[DFT-r2SCAN] underdense amorphous InGaZnO4 of density 5.24 g/cm³, In atom (bonded to 6 O; to 5 O without the defect; 2.60 Å from the defect) at interstitial H (charge +1; as a hydroxyl; nearest metals Ga at 2.4 Å, In at 2.6 Å, Zn at 2.7 Å, Ga at 2.9 Å and Zn at 3.4 Å) (remark: not checked against measurements; a learned potential made the glass; without the cell's charged background, about 0.2 eV higher per unit of positive charge; with the core hole its sign may differ): In 1s binding energy shift in the initial-state approximation, relative to the In mean in the pristine film = 0.19 eV, initial-state chemical shift of the In 1s XPS binding energy from the same atom's defect-free value = 0.33 eV
[B2GP-PLYP-D3(BJ)//ωB97X-D3(BJ)] gas-phase dissociative electron attachment e⁻ + CoCp(CO)(py) → CoCp(py)⁻ + CO, py: pyridine (remark: not checked against measurements; a ground state's spin is unsure; spin-contaminated): Eth (thermochemical, 0 K) = -0.07 eV
[PBEsol ΔSCF on r2SCAN+rVV10 geometries] hydroxylated monoclinic HfO2(-111), with 2.3 terminal OH and 2.3 bridging OH per nm², N atom (in C4H12N2Zr; bonded to 2 C and Zr) of the adsorbed product of the step O-H* + O-Zr(NMe2)3* → (O)2Zr(NMe2)2* + HNMe2 (earlier: Zr(NMe2)4 binds at O-H and loses NMe2 as HNMe2), coverage 0.76 per nm² (remark: not checked against measurements; the product may have lower forms): N 1s core-level shift relative to N bonded to 2 C and Zr in gas-phase Zr(NMe2)4 = -0.25 eV
[r2SCAN+rVV10] clean Mo(110), band of the C-H stretch of CH bonded to two C and Mo (the higher in wavenumber of 2 such; 2 modes per cell) at the reacting site after the step aniline → NHPh* + H* (aniline dissociates at a bond to H), slab model with a cell area of 1.1 nm² (remark: not checked against measurements; the product may have lower forms): IIR per cell (E ⊥ surface) = 0.3 km/mol
[DFT-r2SCAN] gallium zinc oxide (amorphous, 2 Ga per 1 Zn), Zn atom (neighbours O at 1.95, 1.98, 1.98 and 1.98 Å; nearest metal Zn at 2.96 Å; 3.92 Å from the defect) at an O vacancy (charge +1; the missing O was bonded to 2 Ga and 1 Zn; nearest metals Ga at 1.7 Å, Ga at 1.8 Å, Zn at 2.1 Å, Zn at 3.1 Å and Ga at 3.3 Å) (remark: not checked against measurements; a learned potential made the glass; the isotropic part lacks core polarization; this form is never the stable one in HSE06): contact hyperfine coupling to the Zn-67 nucleus = 20.8 MHz, principal value of A(⁶⁷Zn) with the smallest magnitude = 19.8 MHz, zinc-67 principal hyperfine parameter A of intermediate magnitude = 20.1 MHz, principal value of A(⁶⁷Zn) with the largest magnitude = 22.6 MHz
[ωB97M(2) with measured sublimation enthalpies] reaction NiCp(NO)(g) + 5/2 N2H4(g) → Ni(s) + 5 HCN(g) + 5 H2(g) + NO(g) (remark: the same calculation in ωB97M-V missed its lab check): ΔH_rxn(298 K) = 4.41 eV
[RPBE//rev-vdW-DF2] reaction Ru(C2H5)Cp(CO)2* → Ru(C2H5)(CO)2* + (Cp)* on Ru(0001) precovered with 3.8 NH per nm², periodic surface cell of 1.59 square nanometres (remark: DFT didn't follow the whole path; the reactant is unbound in this method, so this means little): Ea from the adsorbed reactant = 0.64 eV
[ωB97X-D3(BJ)] gaseous Sc(OH)(OiPr)2⁺, doublet, cation of: hydroxodiisopropoxoscandium: ZPE = 5.667 eV
[r2SCAN+rVV10 with PBEsol's Born charges and ε∞] perovskite BaTiO3/BaSnO3 (001) superlattice, 2 and 2 cation planes in turn, stress-free, space group Amm2, pseudocubic axes a ≤ b, single domain at 0 K and fixed strain (remark: this method missed its lab check): smallest eigenvalue of the static dielectric tensor = 19.1, intermediate principal component of the diagonalized static dielectric tensor = 25.3, largest eigenvalue of the static dielectric tensor = 28.3
[DFT-r2SCAN] P_Si–H complex near the Si(001)/Si2N2O interface, located in Si, interface 1 at a distance of 3.5 Å (remark: one site in one model; an unsure charge correction; the same calculation in HSE06 missed its lab check): thermodynamic charge-state transition energy (+2/+1) from the top of the silicon valence band = 0.41 eV
[rev-vdW-DF2] single Ir adatom on fluorinated α-Al2O3(0001), with 15.3 bridging F per nm², unreacted adsorbed state (remark: the same calculation in r2SCAN+rVV10 missed its lab check): Eb = E_slab + E_atom − E_slab+atom = 0.17 eV
[DFT-r2SCAN] heavily As-doped GaN (P6₃mc) at a doping level of 6.1×10²⁰ cm⁻³ (1.39% of N replaced), periodic charge-neutral doping, pristine r2SCAN lattice constants (remark: not checked against measurements): direction-averaged linear strain of the lattice at zero stress = 0.346 %, Δc/c upon cell relaxation = 0.379 %, strain ⊥ c expected on cell optimisation = 0.329 %, (Δa/a)/N_dopant = 5.66 Å³, theoretical ΔEg from dopant-induced strain only = -0.071 eV
[PBEsol on rescaled r2SCAN geometries] an extra Cl atom in amorphous W2C, in one cell, at the highest saddle of the easiest endless path, with nearby atoms W 2.38, W 2.39, W 2.41, W 2.43, C 2.55, C 2.55, C 2.60, W 2.82 Å away, without zero-point energy (remark: not checked against measurements; a most stable site has a host atom moved to another place, and a lower one may have been missed; for H in metallic glasses such barriers are mostly above the measured ones; a learned potential made the glass): activation energy for diffusion = 3.33 eV
[DFT-r2SCAN] wurtzite GaN, zinc-on-gallium substitution paired with a nitrogen vacancy, spin magnetic moments of 0 and 1 μB in charge states +2 and +1, respectively (remark: one charge is never the lowest (negative U); such barriers missed their lab check, and real ones can be far lower): ΔEb for e⁻ capture (Marcus), initial charge state +2 = 0.38 eV, classical hole capture barrier at charge +1 from the configuration coordinate diagram = 0.06 eV, Marcus activation energy for hole capture by the defect in charge state +1 = 0.06 eV
[DFT-r2SCAN] cubic GaP, silicon-on-gallium substitution paired with a silicon-on-gallium substitution, charge 0, atom: Si with 3 P at 2.25 to 2.26 Å and 1 Si at 2.54 Å, part of the defect: Si Bader charge q (ground state) = 1.30 e
[rev-vdW-DF2//r2SCAN+rVV10] Y2O3 in its bulk form [Ia-3], etch reaction 1/2 Y2O3(s) + 3 HCl(g) + CH3CN(g) → YCl3(CH3CN)(g) + 1.5 H2O(g) (remark: only r2SCAN+rVV10 has a lab check's verdict): energy of the overall reaction per atom removed = -0.15 eV
[ωB97M-V/SMD//B3LYP-D4] aqueous Si(SiH3)2F-SiH3 + H2O reaction assisted by H3PO4 (Si–Si cleavage in a cluster model of silicon), explicit solvation by 3 further H2O, 1 mol dm⁻³ etchant, by an associative mechanism (remark: this method missed its lab check): in vacuo electronic energy contribution to the free energy of activation at 25 °C = 52.8 kJ/mol, implicit solvation contribution to the free energy barrier at 25 °C = 9.1 kJ/mol, vibrational zero-point term in the activation Gibbs energy at T = 25 °C = -6.0 kJ/mol, finite-temperature enthalpy correction to the Gibbs free energy barrier (without ZPVE) at 25 °C = -0.9 kJ/mol, entropic contribution (−TΔS‡) to the Gibbs free energy of activation at 25 °C = 57.3 kJ/mol
[rev-vdW-DF2//r2SCAN+rVV10] diamond(100)-(2×1), with one H on each dimer atom, after replacing 11.9 H per nm² by Cl, reaction H(surface) + 1/2 Cl2(g) → Cl(surface) + 1/2 H2(g), in-plane supercell area: 1.01 nm2 (remark: r2SCAN+rVV10 missed its lab check on metals): average ΔE of reaction over the coverage range from zero to the present coverage = 0.54 eV
[binary-encounter-Bethe (BEB) theory on G0W0 levels//ωB97X-D3(BJ)] gaseous LuOF, name: fluorooxolutetium (remark: not checked against measurements): total cross section for ionization by electron impact at 10 eV = 0.172 Å², total cross section for ionization by electron impact at 12 eV = 0.713 Å², total cross section for ionization by electron impact at 15 eV = 1.61 Å², total cross section for ionization by electron impact at 20 eV = 3.13 Å², total cross section for ionization by electron impact at 30 eV = 5.16 Å², total cross section for ionization by electron impact at 50 eV = 7.18 Å²
[DFT-r2SCAN] amorphous multicomponent oxide with In, Ga and Zn cations in a mole ratio of 1:1:4, Zn atom (bonded to 4 O; 2.30 Å from the defect) at an O vacancy holding one H (charge -1; as H on metal; the missing O was bonded to 1 In and 2 Zn; nearest metals Zn at 1.6 Å, Zn at 1.8 Å, In at 1.8 Å, Zn at 2.8 Å and In at 2.9 Å) (remark: such values missed their lab check; a learned potential made the glass; metals trap two of the electrons, and in HSE06 such forms are almost never as stable as charge +1): zinc-67 quadrupolar coupling C_Q = -30.6 MHz, EFG tensor asymmetry = 0.61
[r2SCAN ΔSCF on r2SCAN+rVV10 geometries] bare 4H-SiC(11-20), C atom (in CH3; bonded to 3 H, and to C of the surface) of reacted InMe3 (split into CH3In (on C and Si), CH3 (on Si) and CH3 (on C)), adsorption density 0.93 nm⁻² (remark: its lab check passed, but had no case like this; other products may be lower): C 1s core-level binding energy (CLBE, from the surface's pre-adsorption vacuum level, aligned to one measured peak) = 289.93 eV, EB(C 1s) − EB(substrate C 1s) = 2.13 eV, initial-state contribution to the substrate-referenced carbon 1s binding-energy shift = 1.01 eV, final-state contribution to the C 1s core-level shift relative to the substrate peak = 1.12 eV
[rev-vdW-DF2] C2H5 adsorbed on Rh(111) precovered with 1.9 (MeCp) per nm², 1.57 nm² cell: net Bader charge of the adsorbate = -0.16 e, ΔWF on adsorption = 0.01 eV, highest harmonic vibrational frequency of the adsorbate = 2964 cm⁻¹
[DFT-HSE06] monoclinic ZrO2 [P21/c], gallium-on-zirconium substitution paired with a titanium-on-zirconium substitution, charge 0, spin 1/2, about C1 symmetry, nucleus: O with 1 Ti at 1.96 Å and 1 Zr at 2.15 Å, with the most spin (remark: a lower, rearranged state exists): principal component of A(¹⁷O) with the smallest absolute value = 74.1 MHz, intermediate-magnitude principal value of the ¹⁷O hyperfine tensor = 74.7 MHz, oxygen-17 hyperfine interaction tensor eigenvalue farthest from zero = -296 MHz, core spin-polarisation contribution to A_iso(¹⁷O) = 108 MHz
[optB88-vdW//rev-vdW-DF2] surface reaction Si2H6_ad → SiH3SiH2_ad + H_ad on Si-terminated TaSi2(10-12) in the presence of 9.2 coadsorbed Cl per nm², periodic surface cell of 1.53 square nanometres (remark: the same calculation in rev-vdW-DF2 missed its lab check on clean surfaces' barriers; the layer has a lower arrangement that the search missed; the surface itself rearranges; counts from the reactant's rearranged layer; the top may be too high, as its layer is in a higher form than the reactant's; may include a further rebuilding of the surface; the layer is metastable; no saddle was found on the path): maximum energy along the proposed reaction path, relative to the gas-phase reactant = 1.46 eV
[DFT-r2SCAN] Al3Sc [Pm-3m], L1_2 phase, under uniaxial tensile stress along [210]: min. Al-Al distance at max. stress (neighbors defined at zero strain) = 2.84 angstrom, maximum Al-Al distance at maximum stress among pairs that are neighbors at zero strain = 3.40 angstrom, shortest Al–Sc bond length at peak stress among bonds present in the unstrained crystal = 2.84 angstrom, max. Al-Sc interatomic distance at max. stress (zero-strain neighbor list) = 3.40 angstrom
[transition-state theory with Eckart tunneling on ωB97M-V//ωB97X-D3(BJ)] the gas-phase protolysis MoO2Br2 + CH3SH → MoO2(CH3S)Br + HBr (remark: this method missed its lab check on rates): log₁₀ reaction probability per collision (100 °C, high-pressure limit) = -14.2, log₁₀ reaction probability per collision (200 °C, high-pressure limit) = -12.3, log₁₀ reaction probability per collision (300 °C, high-pressure limit) = -11.0, log₁₀ reaction probability per collision (400 °C, high-pressure limit) = -10.1
[rev-vdW-DF2//r2SCAN+rVV10] Si0.5Ge0.5(100)-(2×1), with one H on each dimer atom, after adsorbing 6.5 O per nm², removal of one surface atom as Ge(g), 1.23 nm² cell (remark: not checked against measurements; a rebuilt layer, which a real surface needn't reach; an upper bound; one random arrangement of the alloy): energy cost of removal at the easiest site found, with any ligands abstracted from the surface = 5.42 eV
[HSE06+D3(BJ)//r2SCAN+rVV10] Ni_4/1T-PtSe2 (monolayer), unreacted adsorbed state (remark: the same calculation in r2SCAN+rVV10 missed its lab check; rests on an intact structure that is metastable against reacting with the surface; the program warned about an electronic state): energy difference between heaped or upright and flat-lying structures (former minus latter) = -0.70 eV
[PBE0-D3(BJ)//ωB97X-D3(BJ)] gas-phase reaction SiH2I2 + CH3CH2OH → SiH2IOCH2CH3 + HI: H(products) − H(reactants) at 298 K = -19.3 kJ/mol
[CCSD(T)//ωB97X-D3(BJ)] gas-phase CF3CHF⁺ production via e⁻ + CF3CHFCF3 → CF3CHF⁺ + CF3 + 2e⁻, parent molecule: 1,1,1,2,3,3,3-heptafluoropropane: Eth (thermochemical, 0 K) = 13.64 eV
[one-shot HSE06 on r2SCAN+rVV10 orbitals and geometries] a free-standing (100) film of 6 cation layers cut from α-PbO2-type (Pbcn) GeO2, indexed on a 4.3 × 5.3 × 4.8 Å cell, with 3 H2O taken up on each face per 25 Å² cell (remark: not checked against measurements): formation energy from bulk rutile (P42/mnm) and free H2O molecules at 0 K = -14.9 meV per cation, energy of the parent bulk crystal relative to bulk rutile (P42/mnm) = 115 meV per cation
[transition-state theory on r2SCAN+rVV10] amorphous WO3, reaction W-O + H2S → W-SH + H-O of one molecule with one W-O bond, at one 2.02 Å bond picked as typical, with the attacked W bonded to 5 O, and the leaving O to 2 W at an angle of 170° to the bond (remark: not checked against measurements; a learned potential made the glass; other bonds change too; its cells are open ones, with large voids; may be several orders of magnitude too high; the search is unsure in glasses with a metal; rough, as the saddle's unstable mode wasn't resolved; the attacked bond doesn't fully break; no tunnelling or back reaction): log10 rate coefficient (s⁻¹, molecule already at the bond, 25 °C) = -7.1, log₁₀ k_eff (effective rate per bond in s⁻¹, equilibrium with 1 bar gas, 25 °C) = -7.1